Calculated properties

Q: What does r2SCAN+rVV10 give for a vacancy on the O sublattice at the 180° ferroelectric domain wall on (010) in polar orthorhombic (Pca2₁) HfO$_2$ (with the tetragonal pattern kept and the polar layers in register, at -1% biaxial strain across the polar axis, charge +2, defect at (0.25, 0.25, 0.25) of the non-polar parent's cell, 4-fold O site, one defect per 53 Å² of wall, wall moving with oxygen staying in its cation tetrahedron) (remark: not checked against measurements)?
A: The E$_b$ of the pristine domain wall (same wall area) is 0.213 eV.

Task: estimate the HISS result for the H interstitial near the SiO$_2$/Si(001) interface (model 2) (depth 0.1 Å in Si (interface 2), bonded to 2 Si in charge state +1 and to 1 Si in charge state -1) (remark: one site in one model; shallow levels aren't counted).
Answer: stable charge state q for E$_F$ = E$_V$ (Si) 1 e and equilibrium charge state at E$_F$ = E$_C$ in Si 0.00 e